Calculated properties

| compound | case | method | remark | result |
|---|---|---|---|---|
| amorphous SiN:H network in which H makes up 20% of the atoms (Si44N62H26 cell) | one NO molecule, most stable site in a single supercell, center 1.69 Å from the nearest unperturbed host atom, shortest guest–host distance d(N–N) = 2.11 Å, static | r2SCAN+rVV10 | the glass is a bond-switching model; the search can miss sites where the gas takes an electron or reacts | net AIM charge on the molecule -0.28 e; ratio of the molecule's spin magnetic moment to its gas-phase value 0.99; separation of the bonded atoms in the molecule 1.196 Å; largest single-atom displacement of the glass network 0.61 Å; ΔE_strain of the amorphous host 0.23 eV |
| Cl-covered Si(001)-2×1 | band of the antisymmetric Ge-H stretch of GeH3 bonded to Ge (2 modes per cell) at the reacting site after the step GeH4(g) + Cl* → GeH3* + HCl(g) (at a surface Ge atom next to Si), 2.4 nm² cell | DFT (PBEsol) | not checked against measurements; the product may have lower forms; rough, from few k-points | sum of the two in-plane components of the infrared intensity per cell 160 km/mol |